DFT results

crystal	system	theory	remark	nearest-neighbor distance from adsorbate Cu to surface Cu [angstrom]	shortest interfacial Cu–Al bond, adsorbate Cu to surface Al [angstrom]	shortest interfacial C–Al bond, adsorbate C to surface Al [angstrom]	shortest interfacial O–Al bond, adsorbate O to surface Al [angstrom]	shortest interfacial C–Cu bond, adsorbate C to surface Cu [angstrom]	maximum C–C bond distance in the adsorbate [angstrom]
Cu(cyclo[CH2CH2CHCHCH2CHCHCH])(hfac) adsorbed on Al/Cu-terminated θ-CuAl2(101)	hfac: hexafluoroacetylacetonate	rev-vdW-DF2	a bond is so stretched that an adsorbate may be little more than its pieces	2.45	2.56	2.08	1.76	2.04	1.54